crystal & system & functional & remark & result \\
\hline
AlAs$_{1-x}$P$_{x}$ (x = 0.125)/GaAs$_{1-x}$P$_{x}$ (x = 0.25) heterojunction, (001) orientation, at the in-plane lattice constant of GaAs & - & HSE06 with spin–orbit coupling & - & conduction band offset (GaAs$_{0.75}$P$_{0.25}$ relative to AlAs$_{0.875}$P$_{0.125}$) 0.096 eV; valence band offset (AlAs$_{0.875}$P$_{0.125}$ relative to GaAs$_{0.75}$P$_{0.25}$) -0.563 eV; calculated band gap E$_{g}$ of AlAs$_{0.875}$P$_{0.125}$ 1.974 eV; calculated band gap E$_{g}$ of GaAs$_{0.75}$P$_{0.25}$ 1.506 eV \\
LaScO$_{3}$/Na$_{x}$Ag$_{1-x}$NbO$_{3}$ (x = 0.5) heterojunction, (001) orientation, at the in-plane lattice constant of KNbO$_{3}$ & - & a dielectric-dependent hybrid with spin–orbit coupling & this method failed a lab check: barrier for electrons & conduction band offset (Na$_{0.5}$Ag$_{0.5}$NbO$_{3}$ relative to LaScO$_{3}$) -3.069 eV \\
orthorhombic SrCaSn(001)/cubic C(111) heterojunction & - & r2SCAN+rVV10 with HSE06 band edges & - & valence band offset (SrCaSn relative to C) 1.34 eV; conduction band offset (SrCaSn relative to C) -3.35 eV \\
Al0.875Ga0.125P/AlAs0.1875P0.8125 on Al0.875Ga0.125P(001) & - & HSE06 with spin–orbit coupling & - & conduction band offset (AlAs$_{0.1875}$P$_{0.8125}$ relative to Al$_{0.875}$Ga$_{0.125}$P) -0.073 eV; valence band offset (Al$_{0.875}$Ga$_{0.125}$P relative to AlAs$_{0.1875}$P$_{0.8125}$) -0.097 eV; calculated band gap E$_{g}$ of Al$_{0.875}$Ga$_{0.125}$P 2.245 eV; calculated band gap E$_{g}$ of AlAs$_{0.1875}$P$_{0.8125}$ 2.076 eV \\
Zn$_{x}$Mg$_{1-x}$S (x = 0.3125)/AlAs heterojunction, (110) orientation, at the in-plane lattice constant of GaAs & - & HSE06 with spin–orbit coupling & this method failed a lab check: barrier for electrons & conduction band offset (AlAs relative to Zn$_{0.3125}$Mg$_{0.6875}$S) -0.025 eV \\
hexagonal Pd$_{2}$Si(11$\bar{2}$1)/tetragonal CuGaTe$_{2}$(110) & - & r2SCAN+rVV10 with HSE06 band edges & this method failed a lab check: a barrier's change between two metals on one substrate & φ$_{Bn}$ 0.79 eV; φ$_{Bp}$ 0.41 eV \\
Hf$_{2}$Ni/ZnO(0001) Schottky contact & - & r²SCAN & - & interfacial energy -5.40 J/m^2 \\
LaAlO$_{3}$(10$\bar{1}$4) (rhombohedral perovskite type)/W(110) interface & - & r2SCAN+rVV10 & - & metal–substrate distance 1.81 angstrom \\
Mo in place of Ti at the interface of C49-TiSi2(010) on Si0.5Ge0.5(001) & 1.62×10¹⁴ per cm² & HSE06 & an idealized interface; the same calculation in r2SCAN failed its lab check & Schottky barrier height for electrons, φ$_{Bn}$ 0.48 eV; hole barrier height 0.45 eV \\
BiGa$_{x}$Lu$_{1-x}$O$_{3}$ (x = 0.75)/NaTa$_{x}$Sb$_{1-x}$O$_{3}$ (x = 0.75) heterojunction, (001) orientation, at the in-plane lattice constant of BiGa$_{0.75}$Lu$_{0.25}$O$_{3}$ & - & a dielectric-dependent hybrid with spin–orbit coupling & this method failed a lab check: barrier for electrons & conduction band offset (NaTa$_{0.75}$Sb$_{0.25}$O$_{3}$ relative to BiGa$_{0.75}$Lu$_{0.25}$O$_{3}$) 0.121 eV \\
Si$_{0.6}$B$_{0.4}$O$_{1.8}$ deposited on GaN & - & dielectric-dependent PBE0 & a learned potential made the glass & calculated dielectric film band gap (E$_{g}$) 10.394 eV \\
tetragonal LiOH(001)/tetragonal HfO$_{2}$(001) heterojunction & - & r2SCAN+rVV10 with HSE06 band edges & - & valence band offset (LiOH relative to HfO$_{2}$) -0.52 eV; conduction band offset (LiOH relative to HfO$_{2}$) -0.64 eV \\